Calculated properties

[r²SCAN] defect complex of an oxygen vacancy and an added fluorine atom near the a-Al2O3/a-In3GaZn2O8 heterointerface, 6.7 Å into the a-In3GaZn2O8 from interface 2 (remark: one site in one model; the defect moves or rebonds away from this site; a lower structure may be missing; includes a wider rearrangement of the stack; its depth differs with its charge; not checked against measurements): E_b(F) referenced to F interstitial 5.9 Å inside a-In3GaZn2O8, bound > 0, E_F = E_V of a-In3GaZn2O8 = 0.40 eV, F dissociation energy to interstitial F 5.9 Å into a-In3GaZn2O8, E_F at mid-gap of a-In3GaZn2O8 = 0.40 eV, binding energy versus interstitial F 5.9 Å into amorphous In3GaZn2O8, positive if bound, n-type limit with E_F at the a-In3GaZn2O8 CBM = 0.40 eV